{"compound": "Cd3BeSe4", "space_group": "P-43m", "method": "PBEsol, with the gap widened to HSE06's", "electronic permittivity with the gap widened to HSE06's": 6.1, "static permittivity with the gap widened to HSE06's": 9.6}
{"compound": "Rb2TiTeO6", "space_group": "R3", "method": "PBEsol, with the gap widened to HSE06's", "electronic permittivity with the gap widened to HSE06's": 3.2, "static permittivity with the gap widened to HSE06's": 9.7}
{"compound": "chalcopyrite MgSnAs2", "space_group": "I-42d, No. 122", "method": "PBEsol, with the gap widened to HSE06's", "electronic permittivity with the gap widened to HSE06's": 9.5, "static permittivity with the gap widened to HSE06's": 11.9}
{"compound": "chalcopyrite MgSiP2", "method": "PBEsol, with the gap widened to HSE06's", "electronic permittivity with the gap widened to HSE06's": 7.7, "static permittivity with the gap widened to HSE06's": 10.2}
{"compound": "Cu2CdSiSe2S2", "space_group": "C2, No. 5", "method": "PBEsol, with the gap widened to HSE06's", "electronic permittivity with the gap widened to HSE06's": 7.0, "static permittivity with the gap widened to HSE06's": 10.0}